Q: What does r²SCAN on HSE06 geometries give for a substitutional F atom in cubic diamond (carbon) (charge 0, spin 3/2, about C3v symmetry, nucleus: C with 4 C at 1.48 to 1.56 Å, 1.48 Å from the atom with the most spin, mean of 6 alike) (remark: a state with opposed spins is lower; not HSE06's ground state)?
A: The spin density integrated over the atom's Voronoi cell is -0.010 electrons.

Q: What does ωB97M-V without VV10//ωB97X-D3(BJ) give for gaseous RhCp(PH3) (name: (cyclopentadienyl)(phosphine)rhodium) (remark: a ground state's spin is unsure)?
A: The μ is 1.70 D.

Task: estimate the PBE0-D3(BJ)//ωB97X-D3(BJ) result for C₂F₅CN → CF₃CFCN + F (gas phase) (parent molecule: pentafluoropropionitrile) (remark: not checked against measurements).
Answer: bond cleavage energy at 0 K 4.30 eV

Task: estimate the RPBE result for Heusler AlHfNi₂ (remark: not checked against measurements).
Answer: G/A (ballistic) across (001) 0.680 ×10¹⁵ S/m², G/A (ballistic) across (110) 0.775 ×10¹⁵ S/m², G/A (ballistic) across (111) 0.838 ×10¹⁵ S/m² and average Sharvin conductance per unit area over all plane orientations 0.776 ×10¹⁵ S/m²

Q: What does LAK on r²SCAN geometries give for a Zn atom (bonded to 4 O; 3.16 Å from the defect) at an O vacancy (charge +2; the missing O was bonded to 2 In and 1 Zn; nearest metals In at 2.2 Å, Zn at 2.4 Å, In at 2.4 Å, In at 3.1 Å and Zn at 3.2 Å) in amorphous In-Ga-Zn oxide (In:Ga:Zn = 2:1:1) (remark: such values missed their lab check; a learned potential made the glass)?
A: The QCC C_Q for Zn-67 is 49.2 MHz.

Q: What does optB88-vdW//rev-vdW-DF2 give for the cyclic adsorbate cyclo[C(CH)CHCHCHCH] on a Rh(111) slab (remark: the same calculation in rev-vdW-DF2 missed its lab check)?
A: The ΔE_form (ref. CH₄(g) and H₂(g)) is 5.29 eV.

Q: What does r2SCAN give for Pca2₁ ZrO₂ ((111) film at -2% biaxial strain, uniform polarization reversal through the tetragonal structure) (remark: not checked against measurements)?
A: The polarisation switching barrier is 31.0 meV per formula unit and the spontaneous polarization Ps (half the switched charge along c) is 56.1 μC/cm².

Task: estimate the optB88-vdW//rev-vdW-DF2 result for the reaction Ti(CH3CH(CH3)O)3(NH3)* → Ti(CH3CH(CH3)OH)(CH3CH(CH3)O)2(NH2)* on N/Ti-terminated TiN(100) (remark: this method puts whole depositions too far uphill).
Answer: reaction energy for separately adsorbed reactants and products 0.50 eV